## beta-zinc molybdate
DD-RSH-CAM with spin-orbit coupling results
offset of the lowest direct gap above the band gap calculated with DD-RSH-CAM: 0.00 eV

## rhombohedral Pt4Lu3 in R-3, rhombohedral, (11-20) face
r2SCAN+rVV10 results
surface energy: 1.69 J m-2

## chalcopyrite Ga2SbAs
r2SCAN+rVV10 results
elongation of the equilibrium crystal habit: 1.03
Wulff shape flatness: 1
fractional area of the dominant set of symmetry-equivalent faces on the Wulff polyhedron: 53 %
weighted surface energy γ̄ (Wulff shape): 0.774 J m-2
nanoparticle formation energy (size 5 nm): -0.151 eV per atom
sphericity Ψ of the equilibrium particle shape: 0.94

## rhombohedral NiBa3O4 in R-3, rhombohedral
r2SCAN+U results
theoretical minimum direct band gap: 2.32 eV
theoretical Eg^SOC: 2.27 eV

## hexagonal Zr2Se in P63/mmc, hexagonal, (0001) face
DFT-r2SCAN results
electron work function: 4.85 eV

## trigonal V2MnBaLi2O8 in P-3, trigonal
r2SCAN+U results
ρ: 4.15 g/cc
energy above the lowest-energy combination of other phases: -2 meV/atom

## trigonal Zn35CuO36 in P3m1, trigonal, (10-10) face
DFT-r2SCAN results
surface energy: 1.06 J m-2

## CaIrCu in Imma, (011) surface
DFT-r2SCAN results
electron work function: 2.90 eV